Relaxed structures from a DFT study of In on Si's site at the Si core of the basal 90° Shockley partial in SiC (P63mc)

They can include metastable forms and reference structures, such as a clean host or a free molecule. Learned potentials proposed many of the starting structures, and made any amorphous part.

The defect in the dipole's cell (C448InSi447, charge +2, net moment 1 μB), relaxed in r2SCAN:
896
Lattice="19.5527 -20.1928 -1.5565 17.7566 20.1928 1.5522 0 0 12.3107" pbc="T T T"
Si 8.974 -2.383 -0.185
C 8.889 -5.498 -0.064
C 17.573 -17.966 -0.011
Si 19.371 -17.34 -0.007
C 19.45 -15.449 -0.009
Si 15.939 -14.789 -0.008
Si 21.243 -14.824 -0.01
C 15.967 -12.903 -0.011
C 21.28 -12.923 -0.013
Si 14.205 -12.267 -0.012
Si 19.511 -12.287 -0.011
Si 24.851 -12.316 -0.019
C 14.203 -10.397 -0.014
C 19.519 -10.396 -0.012
C 24.863 -10.404 -0.014
Si 12.429 -9.781 -0.016
Si 17.742 -9.764 -0.012
Si 23.082 -9.763 -0.012
Si 28.432 -9.774 -0.015
C 12.412 -7.91 -0.02
C 17.72 -7.872 -0.011
C 23.074 -7.851 -0.009
C 28.442 -7.843 -0.009
Si 8.882 -7.345 -0.037
Si 14.171 -7.277 -0.013
Si 19.489 -7.242 -0.009
Si 24.855 -7.214 -0.007
Si 30.236 -7.226 -0.012
C 14.131 -5.402 -0.009
C 19.438 -5.351 -0.008
C 24.827 -5.301 -0.002
C 30.263 -5.306 -0.012
Si 10.644 -4.882 -0.02
Si 5.408 -4.808 -0.021
Si 15.875 -4.746 -0.007
Si 21.201 -4.711 -0.009
Si 26.616 -4.654 0.039
Si 32.085 -4.709 -0.005
C 10.653 -3.052 -0.009
C 5.488 -2.923 -0.018
C 15.777 -2.855 0.001
C 21.091 -2.813 -0.013
C 32.167 -2.798 -0.006
Si 13.99 -2.252 0.003
Si 3.789 -2.237 0.012
Si 19.267 -2.199 -0.006
Si 30.384 -2.16 -0.008
Si 24.655 -2.136 0.019
C 13.789 -0.365 0.028
C 19.061 -0.313 -0.004
C 30.671 -0.254 -0.016
C 35.998 -0.304 -0.004
C 26.568 -2.733 0.104
C 4.051 -0.345 0.072
Si 5.932 0.244 0.124
Si 11.992 0.23 0.071
Si 27.187 0.553 0.434
Si 9.406 0.205 1.202
C 8.071 -3.024 1.362
Si 25.074 0.545 1.432
C 8.968 2.095 1.413
C 20.227 -17.98 1.535
C 22.116 -15.467 1.53
C 16.803 -15.431 1.528
Si 23.919 -14.854 1.523
Si 18.585 -14.805 1.528
C 13.323 -12.877 1.527
C 18.62 -12.912 1.527
C 23.951 -12.943 1.522
Si 16.856 -12.277 1.527
Si 22.177 -12.298 1.526
C 11.548 -10.402 1.523
C 16.858 -10.396 1.526
C 22.189 -10.398 1.527
C 27.538 -10.417 1.523
Si 9.772 -9.794 1.52
Si 15.084 -9.77 1.525
Si 20.407 -9.764 1.528
Si 25.759 -9.766 1.526
C 9.765 -7.933 1.509
C 15.063 -7.89 1.525
C 20.39 -7.864 1.53
C 25.761 -7.842 1.53
Si 11.53 -7.317 1.524
Si 16.824 -7.254 1.528
Si 22.165 -7.232 1.53
Si 27.55 -7.21 1.537
C 6.255 -5.451 1.515
C 11.51 -5.458 1.528
C 16.774 -5.369 1.531
C 22.118 -5.335 1.532
Si 8.029 -4.871 1.456
Si 13.242 -4.782 1.529
Si 18.527 -4.726 1.532
Si 23.889 -4.689 1.533
Si 29.385 -4.68 1.54
C 2.885 -2.869 1.542
C 13.17 -2.893 1.542
C 18.418 -2.832 1.535
C 23.775 -2.79 1.534
C 29.457 -2.774 1.545
Si 6.371 -2.355 1.526
Si 11.397 -2.308 1.526
Si 16.612 -2.216 1.542
Si 21.937 -2.18 1.532
Si 33.122 -2.189 1.538
C 21.693 -0.294 1.526
C 33.366 -0.289 1.524
Si 19.892 0.33 1.537
Si 35.174 0.337 1.536
C 19.726 2.221 1.539
Si 5.181 2.795 1.545
Si 10.753 2.756 1.515
Si 16.154 2.822 1.545
Si 21.463 2.872 1.536
C 5.246 4.695 1.536
C 10.688 4.658 1.531
C 16.069 4.712 1.542
C 21.395 4.753 1.54
C 31.917 4.782 1.544
Si 7.055 5.303 1.509
Si 12.469 5.312 1.539
Si 17.836 5.357 1.541
Si 23.139 5.416 1.544
Si 28.419 5.473 1.545
C 7.075 7.225 1.527
C 12.444 7.223 1.541
C 17.798 7.251 1.541
C 23.116 7.291 1.542
C 28.423 7.331 1.539
Si 10.654 7.846 1.538
Si 16.012 7.868 1.542
Si 21.337 7.895 1.541
Si 26.648 7.934 1.543
C 10.658 9.765 1.543
C 16.006 9.764 1.544
C 21.327 9.77 1.541
C 26.643 9.788 1.535
Si 14.229 10.397 1.544
Si 19.555 10.399 1.543
Si 24.865 10.394 1.537
C 14.25 12.306 1.548
C 19.57 12.289 1.545
C 24.865 12.258 1.534
Si 16.04 12.926 1.548
Si 21.346 12.903 1.542
C 21.387 14.784 1.543
C 27.56 -5.29 1.55
Si 27.662 -2.119 1.606
C 11.157 -0.419 1.593
C 1.339 -0.317 1.552
C 16.399 -0.33 1.559
Si 3.151 0.303 1.569
Si 14.573 0.286 1.584
Si 29.939 0.397 1.561
C 3.349 2.194 1.552
C 14.385 2.178 1.55
C 30.083 2.286 1.558
C 24.904 2.396 1.55
Si 31.858 2.903 1.552
Si 26.648 3.014 1.59
C 26.659 4.862 1.566
C 16.094 14.823 1.551
Si 17.892 15.448 1.551
C 17.999 17.347 1.557
Si 16.254 17.99 1.556
C 28.186 -0.253 1.749
C 6.743 -0.52 1.759
C 8.276 -0.524 2.472
Si 8.808 -2.354 2.905
Si 8.882 -7.331 3.043
C 8.878 -5.473 3.019
Si 10.618 -4.826 3.049
Si 24.674 -2.13 3.04
C 30.819 -0.252 3.039
C 24.375 -0.244 2.993
Si 22.538 0.363 3.043
Si 7.941 2.717 2.972
C 7.952 4.639 3.026
C 17.572 -17.964 3.068
Si 19.368 -17.339 3.071
C 19.449 -15.448 3.068
Si 15.95 -14.775 3.067
Si 21.24 -14.823 3.067
C 15.974 -12.894 3.067
C 21.279 -12.922 3.065
Si 14.209 -12.268 3.066
Si 19.51 -12.287 3.067
Si 24.853 -12.318 3.059
C 14.206 -10.399 3.065
C 19.518 -10.396 3.067
C 24.865 -10.405 3.064
Si 12.432 -9.785 3.062
Si 17.741 -9.765 3.066
Si 23.083 -9.763 3.066
Si 28.433 -9.775 3.065
C 12.418 -7.92 3.058
C 17.719 -7.873 3.067
C 23.075 -7.85 3.068
C 28.444 -7.845 3.075
Si 14.174 -7.278 3.062
Si 19.488 -7.243 3.068
Si 24.856 -7.213 3.069
Si 30.236 -7.222 3.079
C 14.134 -5.403 3.064
C 19.436 -5.352 3.071
C 24.83 -5.298 3.069
C 30.264 -5.299 3.089
Si 5.408 -4.814 3.065
Si 15.875 -4.744 3.071
Si 21.198 -4.712 3.071
Si 32.089 -4.709 3.079
Si 26.619 -4.644 3.07
C 5.493 -2.937 3.073
C 10.575 -2.933 3.056
C 15.774 -2.851 3.078
C 21.085 -2.815 3.072
C 32.181 -2.806 3.086
C 26.568 -2.704 3.065
Si 3.783 -2.246 3.082
Si 13.981 -2.246 3.085
Si 19.265 -2.2 3.075
Si 30.413 -2.126 3.081
C 13.704 -0.364 3.14
C 3.967 -0.349 3.113
C 19.059 -0.314 3.076
C 36.003 -0.304 3.082
Si 5.764 0.241 3.148
Si 0.508 0.322 3.097
Si 17.251 0.313 3.088
Si 32.57 0.364 3.071
C 6.065 2.131 3.068
C 11.664 2.12 3.087
C 17.074 2.205 3.082
C 22.349 2.25 3.077
C 32.709 2.255 3.079
C 27.526 2.383 3.128
Si 2.487 2.831 3.094
Si 13.454 2.781 3.09
Si 18.824 2.846 3.077
Si 24.054 2.948 3.089
Si 34.489 2.875 3.08
Si 29.275 3.012 3.088
C 13.378 4.679 3.08
C 18.742 4.731 3.079
C 24.025 4.813 3.093
C 29.297 4.857 3.078
Si 9.758 5.274 3.065
Si 15.157 5.334 3.082
Si 20.496 5.379 3.079
Si 31.069 5.447 3.081
Si 25.772 5.468 3.094
C 9.757 7.203 3.076
C 15.123 7.237 3.082
C 20.462 7.266 3.08
C 25.766 7.327 3.083
Si 7.977 7.854 3.07
Si 13.333 7.855 3.082
Si 18.681 7.881 3.08
Si 23.988 7.917 3.08
Si 29.309 7.932 3.078
C 13.332 9.763 3.084
C 18.671 9.767 3.081
C 23.981 9.779 3.077
Si 11.554 10.408 3.083
Si 16.897 10.398 3.083
Si 22.208 10.398 3.079
C 11.57 12.334 3.089
C 16.917 12.297 3.085
C 22.215 12.276 3.08
Si 13.368 12.94 3.088
Si 18.699 12.919 3.084
Si 23.989 12.876 3.072
C 13.413 14.844 3.091
C 18.752 14.809 3.088
Si 20.538 15.429 3.085
Si 15.225 15.46 3.091
C 15.328 17.362 3.094
Si 18.91 17.979 3.097
Si 11.822 0.221 3.188
Si 27.864 0.574 3.411
Si 8.339 0.214 4.294
C 8.056 -3.003 4.496
Si 29.983 0.546 4.494
C 8.795 2.081 4.503
C 20.222 -17.979 4.611
Si 22.035 -17.359 4.613
C 22.114 -15.466 4.605
C 16.801 -15.433 4.606
Si 23.917 -14.852 4.598
Si 18.584 -14.806 4.607
C 13.321 -12.882 4.605
C 18.62 -12.913 4.606
C 23.95 -12.942 4.598
Si 16.857 -12.276 4.606
Si 22.176 -12.298 4.603
C 11.549 -10.401 4.6
C 16.858 -10.395 4.606
C 22.188 -10.398 4.605
C 27.537 -10.418 4.6
Si 9.772 -9.796 4.595
Si 15.084 -9.768 4.603
Si 20.408 -9.763 4.606
Si 25.759 -9.765 4.603
C 9.765 -7.936 4.582
C 15.062 -7.887 4.603
C 20.392 -7.861 4.607
C 25.76 -7.839 4.608
Si 11.528 -7.315 4.588
Si 16.824 -7.254 4.606
Si 22.168 -7.229 4.607
Si 27.544 -7.199 4.61
C 6.256 -5.457 4.597
C 11.508 -5.453 4.581
C 16.774 -5.369 4.609
C 22.126 -5.328 4.609
C 27.535 -5.262 4.619
Si 8.02 -4.862 4.555
Si 13.249 -4.794 4.603
Si 18.527 -4.726 4.61
Si 23.901 -4.681 4.606
Si 29.337 -4.624 4.611
C 2.887 -2.863 4.623
C 13.184 -2.915 4.613
C 18.416 -2.833 4.615
C 23.813 -2.769 4.601
C 29.333 -2.633 4.61
Si 11.416 -2.361 4.626
Si 6.375 -2.296 4.609
Si 16.613 -2.216 4.618
Si 21.952 -2.179 4.605
Si 33.134 -2.183 4.614
Si 27.375 -2.089 4.645
C 1.351 -0.317 4.648
C 16.413 -0.33 4.625
C 21.716 -0.293 4.591
C 33.371 -0.287 4.613
Si 14.598 0.288 4.641
Si 19.896 0.332 4.609
Si 35.167 0.338 4.621
Si 25.088 0.402 4.555
C 3.362 2.188 4.637
C 14.401 2.18 4.624
C 19.723 2.221 4.618
C 24.951 2.295 4.613
C 30.14 2.395 4.615
Si 10.684 2.683 4.599
Si 5.201 2.781 4.629
Si 16.162 2.825 4.621
Si 21.457 2.873 4.612
Si 31.895 2.946 4.616
Si 26.653 3.006 4.635
C 10.655 4.617 4.611
C 5.253 4.685 4.617
C 16.074 4.713 4.619
C 21.392 4.754 4.618
C 31.938 4.813 4.617
C 26.655 4.854 4.63
Si 7.062 5.29 4.588
Si 12.452 5.292 4.616
Si 17.839 5.358 4.619
Si 23.132 5.429 4.62
Si 28.42 5.468 4.621
C 7.078 7.217 4.605
C 12.436 7.212 4.618
C 17.8 7.252 4.62
C 23.112 7.299 4.62
C 28.423 7.328 4.618
Si 10.652 7.846 4.615
Si 16.013 7.869 4.62
Si 21.335 7.898 4.619
Si 26.648 7.936 4.617
C 10.658 9.765 4.62
C 16.007 9.764 4.621
C 21.325 9.772 4.618
C 26.643 9.789 4.611
Si 14.23 10.398 4.622
Si 19.554 10.4 4.62
Si 24.866 10.396 4.614
C 14.251 12.307 4.625
C 19.569 12.289 4.623
C 24.866 12.263 4.61
Si 16.041 12.926 4.625
Si 21.344 12.903 4.62
C 16.095 14.822 4.628
C 21.386 14.783 4.622
Si 17.893 15.449 4.628
C 18.003 17.348 4.635
Si 16.257 17.99 4.635
C 6.592 -0.401 4.689
C 26.836 -0.246 4.685
Si 3.177 0.298 4.671
C 11.026 -0.532 4.836
C 9.484 -0.553 5.513
Si 8.974 -2.383 5.97
C 17.565 -17.965 6.147
C 19.448 -15.45 6.147
Si 15.938 -14.789 6.142
Si 21.241 -14.825 6.146
C 15.967 -12.903 6.143
C 21.28 -12.923 6.143
Si 14.207 -12.264 6.142
Si 19.51 -12.287 6.144
Si 24.851 -12.316 6.136
C 14.204 -10.395 6.141
C 19.519 -10.396 6.145
C 24.863 -10.404 6.142
Si 12.429 -9.78 6.139
Si 17.742 -9.764 6.145
Si 23.082 -9.763 6.144
Si 28.432 -9.773 6.14
C 12.412 -7.91 6.135
C 17.721 -7.872 6.145
C 23.074 -7.851 6.146
C 28.442 -7.841 6.146
Si 8.882 -7.345 6.119
Si 14.171 -7.277 6.142
Si 19.489 -7.242 6.146
Si 24.854 -7.214 6.147
Si 30.235 -7.222 6.139
C 8.889 -5.498 6.091
C 14.131 -5.402 6.146
C 19.439 -5.351 6.148
C 30.261 -5.299 6.135
Si 10.644 -4.882 6.136
Si 5.408 -4.808 6.134
Si 15.875 -4.746 6.149
Si 21.202 -4.71 6.148
Si 32.083 -4.703 6.145
C 10.653 -3.053 6.146
C 5.488 -2.923 6.137
C 21.093 -2.811 6.148
C 32.163 -2.793 6.139
Si 30.384 -2.125 6.128
C 24.297 -0.26 6.111
C 30.691 -0.226 6.072
Si 22.501 0.366 6.139
Si 32.517 0.376 6.12
C 11.691 2.121 6.142
Si 7.952 2.721 6.091
Si 24.062 2.95 6.134
C 7.956 4.642 6.126
Si 9.758 5.278 6.145
Si 7.976 7.854 6.147
Si 19.367 -17.341 6.15
C 24.826 -5.3 6.151
Si 26.613 -4.654 6.17
C 15.777 -2.855 6.157
C 26.555 -2.725 6.207
Si 13.99 -2.252 6.159
Si 3.788 -2.237 6.168
Si 19.268 -2.199 6.152
Si 24.657 -2.143 6.163
C 13.788 -0.365 6.183
C 4.051 -0.345 6.229
C 19.067 -0.313 6.157
C 35.992 -0.304 6.164
Si 11.992 0.23 6.227
Si 0.494 0.323 6.176
Si 17.244 0.312 6.168
C 6.096 2.14 6.185
C 17.072 2.204 6.163
C 22.352 2.252 6.15
C 32.697 2.258 6.154
C 27.504 2.382 6.179
Si 13.466 2.793 6.153
Si 18.825 2.844 6.159
Si 34.484 2.874 6.158
Si 29.269 2.977 6.151
C 13.383 4.686 6.156
C 18.742 4.73 6.159
C 24.028 4.812 6.15
C 29.289 4.835 6.16
Si 15.16 5.337 6.156
Si 20.498 5.378 6.158
Si 31.063 5.44 6.155
Si 25.771 5.48 6.156
C 9.758 7.205 6.153
C 15.124 7.238 6.158
C 20.463 7.265 6.158
C 25.764 7.335 6.154
Si 13.334 7.854 6.156
Si 18.681 7.88 6.159
Si 23.988 7.92 6.157
Si 29.31 7.935 6.155
C 13.334 9.761 6.159
C 18.671 9.767 6.16
C 23.98 9.781 6.154
Si 11.556 10.404 6.16
Si 16.897 10.398 6.161
Si 22.207 10.399 6.157
C 11.575 12.323 6.165
C 16.917 12.298 6.164
C 22.215 12.276 6.157
Si 13.37 12.939 6.166
Si 18.699 12.919 6.163
Si 23.989 12.873 6.152
C 13.418 14.842 6.17
C 18.751 14.81 6.166
Si 20.538 15.432 6.164
Si 15.227 15.46 6.169
C 15.334 17.36 6.173
Si 18.911 17.979 6.178
Si 5.932 0.244 6.28
Si 27.234 0.568 6.3
Si 9.406 0.205 7.357
C 8.071 -3.024 7.517
C 28.199 -0.362 7.481
Si 8.029 -4.872 7.612
Si 29.919 0.414 7.605
Si 25.038 0.555 7.59
C 8.967 2.095 7.569
C 20.224 -17.981 7.691
C 22.115 -15.468 7.686
C 16.795 -15.433 7.684
Si 23.918 -14.854 7.678
Si 18.581 -14.806 7.684
C 13.328 -12.873 7.682
C 18.618 -12.913 7.683
C 23.95 -12.943 7.677
Si 16.854 -12.279 7.682
Si 22.176 -12.298 7.682
C 11.549 -10.401 7.679
C 16.857 -10.398 7.682
C 22.189 -10.397 7.683
C 27.538 -10.416 7.678
Si 9.772 -9.796 7.676
Si 15.084 -9.77 7.681
Si 20.408 -9.763 7.684
Si 25.759 -9.765 7.681
C 9.764 -7.935 7.665
C 15.063 -7.89 7.68
C 20.392 -7.863 7.685
C 25.761 -7.84 7.685
Si 11.529 -7.317 7.68
Si 16.824 -7.254 7.684
Si 22.167 -7.231 7.685
Si 27.547 -7.205 7.689
C 6.255 -5.451 7.671
C 11.509 -5.459 7.684
C 16.774 -5.369 7.687
C 22.122 -5.332 7.687
C 27.556 -5.278 7.697
Si 13.242 -4.783 7.684
Si 18.528 -4.726 7.688
Si 23.895 -4.686 7.689
Si 29.387 -4.689 7.691
C 2.885 -2.869 7.698
C 13.169 -2.894 7.697
C 18.417 -2.832 7.691
C 23.791 -2.781 7.692
C 29.46 -2.789 7.689
Si 6.372 -2.355 7.682
Si 11.396 -2.308 7.681
Si 16.611 -2.216 7.697
Si 21.946 -2.181 7.69
Si 27.659 -2.164 7.669
Si 33.103 -2.188 7.688
C 11.156 -0.42 7.748
C 1.338 -0.317 7.711
C 16.398 -0.331 7.714
C 21.721 -0.292 7.691
C 33.313 -0.284 7.682
Si 3.151 0.303 7.726
Si 14.572 0.286 7.739
Si 19.9 0.332 7.698
Si 35.151 0.34 7.696
C 3.348 2.193 7.708
C 14.385 2.178 7.706
C 19.733 2.222 7.697
C 30.069 2.291 7.69
C 24.925 2.388 7.691
Si 5.181 2.795 7.701
Si 10.753 2.756 7.671
Si 16.155 2.822 7.701
Si 21.469 2.874 7.695
Si 31.853 2.906 7.686
Si 26.656 3.063 7.71
C 5.245 4.695 7.692
C 10.688 4.658 7.686
C 16.069 4.712 7.697
C 21.399 4.754 7.697
C 31.916 4.784 7.695
C 26.652 4.896 7.692
Si 7.055 5.303 7.664
Si 12.469 5.312 7.695
Si 17.837 5.357 7.697
Si 23.145 5.414 7.7
Si 28.424 5.482 7.695
C 7.075 7.225 7.683
C 12.443 7.223 7.696
C 17.798 7.251 7.697
C 23.119 7.289 7.698
C 28.426 7.337 7.695
Si 10.654 7.846 7.693
Si 16.012 7.869 7.698
Si 21.339 7.894 7.697
Si 26.648 7.933 7.696
C 10.657 9.766 7.698
C 16.006 9.764 7.7
C 21.328 9.769 7.696
C 26.643 9.788 7.69
Si 14.229 10.397 7.7
Si 19.556 10.399 7.698
Si 24.865 10.394 7.692
C 14.251 12.306 7.705
C 19.57 12.289 7.7
C 24.865 12.258 7.689
Si 16.04 12.926 7.704
Si 21.346 12.903 7.697
C 16.093 14.823 7.708
C 21.387 14.784 7.699
Si 17.891 15.449 7.707
C 17.998 17.347 7.715
Si 16.252 17.991 7.713
C 6.744 -0.521 7.915
C 8.276 -0.525 8.627
Si 8.808 -2.354 9.061
Si 7.942 2.717 9.127
C 17.561 -17.965 9.222
Si 19.365 -17.34 9.226
C 19.445 -15.449 9.223
Si 15.945 -14.782 9.225
Si 21.239 -14.823 9.222
C 15.97 -12.901 9.223
C 21.278 -12.922 9.22
Si 14.207 -12.267 9.223
Si 19.509 -12.287 9.222
Si 24.853 -12.318 9.214
C 14.205 -10.399 9.222
C 19.518 -10.396 9.222
C 24.865 -10.405 9.219
Si 12.432 -9.785 9.218
Si 17.741 -9.765 9.222
Si 23.084 -9.762 9.222
Si 28.432 -9.773 9.22
C 12.418 -7.92 9.213
C 17.72 -7.873 9.223
C 23.077 -7.848 9.223
C 28.441 -7.841 9.229
Si 8.882 -7.332 9.199
Si 14.173 -7.278 9.218
Si 19.489 -7.243 9.224
Si 24.86 -7.21 9.224
Si 30.235 -7.226 9.233
C 8.878 -5.474 9.174
C 14.134 -5.403 9.219
C 19.438 -5.352 9.226
C 24.838 -5.291 9.225
C 30.261 -5.307 9.245
Si 5.408 -4.814 9.22
Si 10.618 -4.826 9.204
Si 15.875 -4.744 9.226
Si 21.201 -4.712 9.226
Si 32.081 -4.708 9.233
Si 26.628 -4.635 9.229
C 5.494 -2.937 9.229
C 10.575 -2.933 9.211
C 15.773 -2.852 9.233
C 21.089 -2.816 9.227
C 32.157 -2.794 9.24
C 26.6 -2.674 9.221
Si 3.784 -2.247 9.237
Si 13.98 -2.246 9.241
Si 19.266 -2.201 9.23
Si 30.37 -2.166 9.244
Si 24.7 -2.138 9.204
C 19.059 -0.315 9.229
C 35.99 -0.303 9.236
C 24.459 -0.238 9.185
C 30.636 -0.249 9.21
Si 17.251 0.312 9.241
Si 22.554 0.371 9.218
Si 32.537 0.383 9.223
C 6.066 2.131 9.224
C 11.664 2.12 9.242
C 17.075 2.205 9.237
C 22.366 2.251 9.235
C 32.681 2.26 9.235
Si 2.486 2.83 9.25
Si 13.454 2.781 9.245
Si 18.826 2.846 9.234
Si 34.481 2.877 9.235
Si 29.263 3.027 9.215
C 7.953 4.639 9.182
C 13.378 4.68 9.236
C 18.743 4.731 9.234
C 24.037 4.804 9.248
C 29.311 4.868 9.235
Si 9.758 5.275 9.221
Si 15.156 5.334 9.237
Si 20.498 5.379 9.235
Si 31.071 5.454 9.232
C 9.757 7.204 9.231
C 15.122 7.237 9.237
C 20.463 7.265 9.235
C 25.769 7.326 9.24
Si 7.976 7.855 9.225
Si 13.332 7.855 9.237
Si 18.681 7.881 9.236
Si 23.991 7.917 9.236
Si 29.311 7.934 9.235
C 13.332 9.763 9.239
C 18.671 9.767 9.237
C 23.982 9.778 9.232
Si 11.553 10.409 9.237
Si 16.897 10.398 9.238
Si 22.209 10.397 9.235
C 11.568 12.335 9.242
C 16.918 12.297 9.241
C 22.215 12.275 9.235
Si 13.366 12.943 9.242
Si 18.699 12.919 9.24
Si 23.989 12.875 9.228
C 13.408 14.85 9.245
C 18.751 14.809 9.244
Si 20.538 15.429 9.241
Si 15.22 15.463 9.246
C 15.315 17.368 9.25
C 13.702 -0.365 9.295
C 3.969 -0.349 9.267
Si 5.765 0.241 9.303
Si 11.821 0.22 9.343
Si 0.503 0.322 9.252
In 27.594 0.493 9.315
C 27.508 2.574 9.251
Si 24.078 2.938 9.259
Si 25.781 5.468 9.252
Si 18.909 17.979 9.253
Si 8.339 0.214 10.449
C 9.766 -7.937 10.737
Si 11.528 -7.315 10.743
C 11.508 -5.453 10.737
Si 8.02 -4.862 10.711
C 8.057 -3.003 10.651
C 21.711 -0.294 10.742
C 8.795 2.081 10.658
Si 7.062 5.29 10.744
C 20.223 -17.979 10.763
Si 22.036 -17.359 10.767
C 22.114 -15.466 10.76
C 16.798 -15.434 10.763
Si 23.917 -14.852 10.753
Si 18.583 -14.807 10.763
C 13.32 -12.886 10.761
C 18.619 -12.913 10.761
C 23.95 -12.942 10.753
Si 16.855 -12.279 10.762
Si 22.176 -12.298 10.758
C 11.549 -10.402 10.757
C 16.858 -10.397 10.761
C 22.189 -10.397 10.76
C 27.537 -10.417 10.755
Si 9.772 -9.797 10.751
Si 15.084 -9.769 10.76
Si 20.408 -9.762 10.761
Si 25.759 -9.765 10.759
C 15.062 -7.887 10.759
C 20.393 -7.861 10.762
C 25.759 -7.839 10.763
Si 16.824 -7.254 10.761
Si 22.17 -7.228 10.763
Si 27.542 -7.198 10.768
C 6.256 -5.457 10.752
C 16.773 -5.369 10.764
C 22.129 -5.327 10.764
C 27.534 -5.259 10.782
Si 13.248 -4.794 10.758
Si 18.527 -4.727 10.765
Si 23.906 -4.68 10.764
Si 29.34 -4.643 10.776
C 2.887 -2.863 10.778
C 13.184 -2.915 10.768
C 18.415 -2.833 10.768
C 23.823 -2.769 10.756
C 29.34 -2.671 10.785
Si 11.416 -2.361 10.781
Si 6.376 -2.296 10.765
Si 16.612 -2.216 10.772
Si 21.956 -2.179 10.76
Si 33.12 -2.189 10.77
C 6.593 -0.401 10.844
C 1.353 -0.317 10.799
C 16.411 -0.331 10.778
C 33.332 -0.284 10.763
Si 3.179 0.298 10.824
Si 14.597 0.288 10.795
Si 19.895 0.331 10.759
Si 35.158 0.339 10.772
Si 25.142 0.396 10.808
Si 30.174 0.549 10.771
C 3.363 2.188 10.791
C 14.401 2.18 10.778
C 19.727 2.221 10.77
C 24.971 2.288 10.789
C 30.081 2.352 10.777
Si 10.684 2.683 10.754
Si 5.201 2.781 10.784
Si 16.162 2.825 10.775
Si 21.463 2.872 10.773
Si 31.885 2.941 10.778
Si 26.666 3.019 10.821
C 10.655 4.617 10.766
C 5.253 4.685 10.772
C 16.073 4.714 10.774
C 21.396 4.754 10.772
C 31.921 4.801 10.776
C 26.656 4.868 10.806
Si 12.452 5.292 10.772
Si 17.839 5.358 10.773
Si 23.139 5.425 10.777
Si 28.423 5.466 10.783
C 7.078 7.217 10.76
C 12.435 7.212 10.773
C 17.8 7.252 10.774
C 23.115 7.296 10.774
C 28.426 7.327 10.776
Si 10.652 7.847 10.77
Si 16.013 7.869 10.775
Si 21.337 7.897 10.774
Si 26.649 7.929 10.778
C 10.657 9.766 10.775
C 16.007 9.764 10.776
C 21.326 9.771 10.774
C 26.643 9.784 10.768
Si 14.229 10.399 10.777
Si 19.555 10.399 10.776
Si 24.866 10.395 10.77
C 14.25 12.308 10.78
C 19.57 12.289 10.778
C 24.866 12.262 10.766
Si 16.04 12.927 10.78
Si 21.345 12.902 10.775
C 16.092 14.825 10.783
C 21.387 14.782 10.777
Si 17.891 15.45 10.783
C 17.997 17.35 10.79
Si 16.249 17.991 10.788
Si 27.406 -2.119 10.862
C 11.026 -0.532 10.992
C 26.957 -0.314 11.115
C 9.484 -0.553 11.668
Si 7.953 2.721 12.246
C 24.258 -0.266 12.281
Si 0.497 0.323 12.324
Si 17.242 0.312 12.32
Si 22.498 0.355 12.291
Si 32.549 0.375 12.313
C 6.097 2.14 12.34
C 11.691 2.121 12.297
C 17.071 2.204 12.316
C 22.352 2.248 12.305
C 32.687 2.256 12.313
Si 13.466 2.793 12.308
Si 18.824 2.844 12.312
Si 24.063 2.947 12.31
Si 34.484 2.875 12.317
C 7.956 4.643 12.281
C 13.383 4.686 12.311
C 18.742 4.73 12.312
C 24.028 4.811 12.309
C 29.289 4.822 12.321
Si 9.759 5.278 12.3
Si 15.16 5.337 12.311
Si 20.497 5.378 12.312
Si 31.057 5.434 12.32
Si 25.774 5.47 12.333
C 9.758 7.206 12.308
C 15.124 7.238 12.313
C 20.463 7.265 12.313
C 25.766 7.328 12.32
Si 7.976 7.855 12.302
Si 13.334 7.854 12.311
Si 18.681 7.88 12.314
Si 23.989 7.917 12.314
Si 29.309 7.933 12.313
C 13.334 9.761 12.314
C 18.671 9.767 12.315
C 23.981 9.779 12.309
Si 11.556 10.403 12.315
Si 16.897 10.398 12.316
Si 22.208 10.398 12.312
C 11.575 12.322 12.321
C 16.917 12.298 12.318
C 22.215 12.275 12.313
Si 13.369 12.939 12.32
Si 18.699 12.919 12.317
Si 23.99 12.872 12.307
C 13.415 14.845 12.324
C 18.751 14.81 12.32
Si 20.538 15.432 12.319
Si 15.224 15.461 12.324
C 15.325 17.365 12.327
Si 18.911 17.979 12.332
C 27.502 2.365 12.377
Si 29.244 2.96 12.355
